Calculated properties

| crystal | symmetry | case | method | remark | result |
|---|---|---|---|---|---|
| (110)-oriented tetragonal Pd1 Ta1 Zn2 surface | P4/mmm, #123 | 4.1-Å-thick slab | r²SCAN+SOC | doubtful: the k-mesh, or the interpolation on it, may be too coarse | vacuum work function 4.34 eV |
| (110)-oriented cubic Al1 Pt1 Ta1 surface | F-43m, #216 | 19.1-Å-thick slab | r2SCAN meta-GGA | - | vacuum work function 4.32 eV |
| cubic Fe4 Os3 Ru1 Sn4 Zr4 | P-43m, #215 | - | PET-OMat-S (machine-learned potential) | - | mixing enthalpy with respect to P-43m ZrRuFeSn and P-43m ZrOsFeSn -1.495 meV/atom; ν (Hill average) 0.276; longitudinal wave speed cL in a polycrystal 5.194 km/s; vt (polycrystal) 2.889 km/s; Debye temperature derived from elastic moduli 378.1 K |
| (110)-oriented cubic Li1 Rh1 Sn1 Zr1 surface | F-43m, #216 | 4.5-Å-thick slab | N12 | doubtful: it includes the strain energy of another functional's geometry | surface energy γ 1.85 J/m^2 |